Calculated properties

Q: What does r²SCAN with broken-symmetry determinants give for the charge-neutral OV defect with three carbon atoms in side positions in 3C-SiC strained by (−1.5, −1.5, +1)%?
A: The singlet energy relative to the triplet is 0.19 eV.

Q: What does r²SCAN with broken-symmetry determinants give for NV⁻ in diamond at (+0.6, +0.6, 0)% strain, 2.45% ¹³C?
A: The singlet energy relative to the triplet is 0.29 eV.